At the N12 level, the point defect C_{N} in orthorhombic Zr3SnN (Cmcm) (substituted fraction x = 1/6) shows a substitutional energy of 1.41 eV. At the DFT (r2SCAN) level, the (111) surface of CuSn2 (Fm-3m) (11.1 Å film) (remark: doubtful) shows a mean density of states in a window of roughly ±0.2 eV centred on EF of 0.485 states/eV per atom.